DFT results

- a-Ta2O5 slab with 4.7 surface OH per nm², reaction O-H* + Hf(NO3)4 → O-Hf(NO3)3* + HNO3, 1.27 nm² supercell, gas pressure 10 Pa: transition-state theory on rev-vdW-DF2//r2SCAN+rVV10 (remark: this method missed its lab check on sticking probabilities; one patch of a glass that a learned potential made; the saddle may be that of another motion; the slab has a lower form) log10 of the net rate per site in s⁻¹, ignoring competing reactions (150 °C) -0.9, log10 of the net rate per site in s⁻¹, ignoring competing reactions (250 °C) 1.9, log10 of the net rate per site in s⁻¹, ignoring competing reactions (350 °C) 2.8, log10 of the net rate per site in s⁻¹, ignoring competing reactions (450 °C) 2.2
- AlN(0001), with NH2 on three in four of the top Al atoms and NH3 on the rest, reaction AcOH → C2H3O2* + H* (AcOH = acetic acid), 1.00 nm² cell, gas at 10 Pa: transition-state theory on r2SCAN+rVV10 (remark: this method missed its lab check on sticking probabilities; the polar slab has an unscreened field; the product can fall back, so it assumes a further step that takes 1 s) log10 of the net rate per site in s⁻¹, ignoring competing reactions (150 °C) -3.5, log10 of the net rate per site in s⁻¹, ignoring competing reactions (250 °C) -5.3, log10 of the net rate per site in s⁻¹, ignoring competing reactions (350 °C) -6.6, log10 of the net rate per site in s⁻¹, ignoring competing reactions (450 °C) -7.4